Computed values

Crystal  Space group  System  Theory  Remark  Result
zinc blende GeSi  F-43m  Ge-site vacancy next to a B dopant on a Ge site, ordered alloy, total magnetic moment 0 μB for q = -1 and 1 μB for q = -2, metastable configuration for q = -1  HISS  the same atoms are lower as another defect; the spin is unsure; the pair isn't bound at some charges; such values missed their lab check  free-to-bound emission linewidth at 0 K (electron capture in charge state -1) 0.12 eV; photoluminescence linewidth at 0 K for recombination of a valence-band hole with the defect in charge state -2 0.17 eV
decomposition of adsorbed Ir(C2H5)(CO)3 to adsorbed Ir(CO)3 and adsorbed C2H5 on the Ir(111) surface  -  -  rev-vdW-DF2  this method missed its lab check; a ligand is bound by another atom than usual  forward activation barrier from the adsorbed reactant 1.05 eV